ZnO(10-10) (wurtzite), fluorinated, 11.9 F per square nanometre, Zr atom (in Cl3Zr; bonded to 3 Cl, and to 2 F and O of the surface) of reacted ZrCl4 (split into Cl3F2Zr (with F2 from the slab, on O and Zn) and Cl (on Zn)), surface coverage 0.75 nm⁻²
functional: r2SCAN on r2SCAN+rVV10 geometries
remark: the surface is metastable, as it has a lower form; other products may be lower
ground-state Bader charge of Zr: 2.59 e

bilayer of α-In2Se3-type In2S3 (fourfold side down) on α-In2Se3-type In2S3 (fourfold side up) in AcBbA AbBcA stacking, biaxial strain ε = +4%, site order: bottom to top, uppercase = anion
functional: optB86b-vdW
remark: not checked against measurements
relative energy (AcBbA BcCaB stacking taken as zero): 118.86 meV per unit cell
d_int (distance between the layers' facing atomic planes): 3.740 Å

clean Cu2O(111) surface, Si atom (in H8NSi3; bonded to 2 H and N, and to O of the surface) of reacted trisilylamine (split into H8NSi3 (on Cu and O) and H (on Cu)), surface coverage 0.81 nm⁻²
functional: r2SCAN+rVV10
remark: another termination may be more stable; the surface is metastable, as it has a lower form; other products may be lower
internuclear distance of the silicon-hydrogen bond: 1.48 Å
internuclear distance of the silicon-nitrogen bond: 1.76 Å
distance from adsorbate Si to the bonded surface O atom: 1.63 Å
perpendicular height above the outermost heavy atom of the adsorbate-free substrate: 2.0 Å

CoSi2 thermal ALD (CpCo(CO)2 → Si2H6) on Co/Si-terminated CoSi2(110), doses: 10 Pa for 2 s then 100 Pa for 10 s, with 5 s purges
functional: a mean-field microkinetic model on RPBE//rev-vdW-DF2 (worse than guessing on published processes)
remark: this model missed its lab check; the precursor already loosens a ligand as it lands; the model has no sink for the precursor's carbon, so any that stays limits growth; no growth of CoSi2, with solid C favoured; that may be false, as this functional puts deposition too far uphill
net growth per cycle (GPC) of Co at 200 °C: 0.00 atoms/nm²
net growth per cycle (GPC) of Si at 200 °C: 0.00 atoms/nm²
net growth per cycle (GPC) of Co at 300 °C: 0.00 atoms/nm²
net growth per cycle (GPC) of Si at 300 °C: 0.0069 atoms/nm²
net growth per cycle (GPC) of Co at 400 °C: 0.00 atoms/nm²
net growth per cycle (GPC) of Si at 400 °C: 0.00 atoms/nm²

ordered AlSb0.75As0.25 (#215), Nb_Al center, ordered structure, atoms exchanged with the bulk elements
functional: HSE
remark: a hybrid suits this metal reservoir poorly; not checked against measurements
energy of defect formation with the Fermi level at the gap centre: 2.06 eV
lowest-formation-energy charge state at midgap: 0.00 e
energy of formation for net charge +1 with the electron chemical potential at the VBM: 1.89 eV
energy of formation for net charge 0 with the electron chemical potential at the VBM: 2.06 eV
energy of formation for net charge -1 with the electron chemical potential at the VBM: 3.45 eV

amorphous multicomponent oxide with In, Ga and Zn cations in a mole ratio of 1:2:1, O atom (bonded to 2 Ga and 1 Zn at 1.80 to 1.94 Å), pristine, quenched model 5
functional: HSE06 on r2SCAN geometries
remark: such values missed their lab check; a learned potential made the glass
¹⁷O C_Q: 5.12 MHz

Mo(100) slab, initially bare, with Br surface coverage of 1.3 atoms per square nanometre, 0.79 nm^2 surface supercell
functional: rev-vdW-DF2//r2SCAN+rVV10
remark: a rebuilt layer, which a real surface needn't reach; r2SCAN+rVV10 missed its lab check on level shifts; r2SCAN+rVV10's magnetism here may be an artefact
work function (WF): 4.32 eV
work function change relative to the unmodified surface: -0.04 eV

gaseous Mn(CH3CH2O)Cp
functional: ωB97X-D3(BJ)
dipole moment: 1.36 D